First-principles data

At the PBEsol ΔSCF on r2SCAN geometries level, interstitial In in InGaZnO4 (space group P2/m) (Ga and Zn ordered in rows, charge +3, on the In site with 6 O at 2.17 to 2.23 Å, atom: O with 2 Ga at 1.90 to 1.91 Å, 1 In at 2.05 Å and 1 Zn at 2.45 Å, 2.0 Å from the defect) (remark: such values missed their lab check) shows an O 1s BE shift referenced to the same crystallographic site in the pristine host of 1.06 eV and an O 1s binding energy minus its site-averaged value in the defect-free lattice of 1.32 eV.